First-principles data

Mg at the Σ3 (110) twist grain boundary in bcc Mo, 1.19 solute atoms per nm² by RPBE (remark: the same calculation in r2SCAN missed its lab check; the solute's site lies off the boundary plane) => energy change on moving the solute from its most stable bulk Mo site to the most stable segregation site (negative if bound) 0.05 eV